MoCu5 in R-3c, neutral Cu vacancy (next to 9 Cu and 3 Mo), 36-atom cell by r²SCAN+SOC => density of electronic states g(E) within roughly 0.4 eV on either side of the Fermi level 0.765 states/eV per atom
Ni5Mn, (10-10)-oriented slab, film thickness ca. 7 Å, Miller–Bravais indices {11-20} in the underlying hexagonal lattice by MS-B86bl => net spin moment 1.20 μB per atom
Al2CrNb3C2 in P3m1 by PET-OMat-S (machine-learned potential) => stiffness matrix element C44 126.1 GPa, Poisson's ratio νH in the Hill approximation 0.232, longitudinal wave speed cL in a polycrystal 7.014 km s⁻¹, polycrystalline transverse sound velocity 4.145 km s⁻¹, Debye temperature (elastic) 567.6 K
Ta3W3Mo in Cm, neutral Ta vacancy (site 1 of 3), 28-atom cell, from the pure elements by r²SCAN => defect formation enthalpy ΔHf 3.75 eV